Calculated properties

Compound & Space group & Case & Theory & Remark & Result \\
\hline
MoRuAu & Fmm2 & - & r²SCAN & - & density of states within about 0.4 eV of the Fermi level 0.751 states/eV per atom; highest zone-centre vibration of the computed cell 238.9 cm⁻¹ \\
RuNiSi2 & Cm & - & r²SCAN & - & formation energy -0.51 eV per atom \\
pyrite-type zinc peroxide & - & biaxial ε∥ = -4.5%, (001) plane & r²SCAN & - & static dielectric constant 10.7 \\
Hf2TiSe3Te3 & P3m1 & uniaxial strain ε = +3% along [11-20] & r2SCAN+D3(BJ) & - & volume 27.4 Å³ per atom \\
PdIn2F6 & Fm-3m & - & GGA-PBEsol & - & Poisson's ratio (Hill average) 0.392; longitudinal speed of sound in a polycrystal 2.396 km/s; transverse speed of sound in a polycrystal 1.010 km/s; elastic Debye temperature 132.1 K \\
ThSi2-type yttrium disilicide & I4_1/amd & biaxial ε∥ = +1.5%, (110) plane & HSE06 & without LO-TO splitting & highest zone-center phonon 422 cm⁻¹ \\
HfSb2 & P4/nmm & +2.25% shear strain between [110] and [001] & HISS+SOC & - & density of states within about 0.2 eV of the Fermi level 0.273 states/eV per atom; energy relative to the unstrained cell 0.971 meV/atom; shear stress 0.638 GPa \\
hcp ruthenium metal & - & [0001] axis strained by +3%, remaining dimensions unchanged & HSE06 & without LO-TO splitting & highest zone-center phonon 218 cm⁻¹ \\
MgTlInZnF6 & F-43m & - & HSE06 & - & calculated band gap 3.91 eV \\
NiRhF6 & R-3 & - & r²SCAN & - & magnetic moment 0.38 μB per atom \\
Cd2ZnS2Te & P3m1 & - & r²SCAN & - & lattice constant a 4.181 Å; lattice constant c 10.46 Å; density 5.051 g/cm³; mean distance to the nearest neighbour 2.532 Å \\
ordered AgGaS0.5Te1.5 & C2 & external pressure of 1.5 GPa & AM05 & - & calculated smallest direct gap 0.497 eV \\
Na6OTe2 & P-3m1 & - & r2SCAN+D4 & - & calculated smallest direct gap 2.083 eV \\
Mo3N2 & R-3m & - & SevenNet-0 (machine-learned potential) & - & lowest optical phonon at the zone centre (negative if imaginary) 67.72 cm⁻¹ \\
SrGdAu2Ga2 & P-3m1 & - & GGA-PBEsol & - & density of states within about 0.2 eV of the Fermi level 0.598 states/eV per atom; spin polarisation near the Fermi level -14.60 %; largest spin moment on one atom 6.971 μB \\
Mg4SnZnO6 & C2/m & - & GGA-PBEsol & - & bulk modulus 135 GPa \\